Calculated properties

formula	case	theory	remark	nearest surface Mo distance from adsorbate Cl [Å]	longest C–C bond in the adsorbed species [Å]	longest molybdenum-carbon bond length in the adsorbate [Å]	longest molybdenum-chlorine bond length in the adsorbate [Å]
MoCp2Cl2 adsorbed on Mo(110) precovered with 9.1 NH per nm²	1.75 nm² cell	rev-vdW-DF2	the layer rearranges into a higher form than its reference, and a lower one may exist; an adsorbed state may be short-lived; the layer has a lower arrangement that the search missed	2.61	1.45	2.40	2.54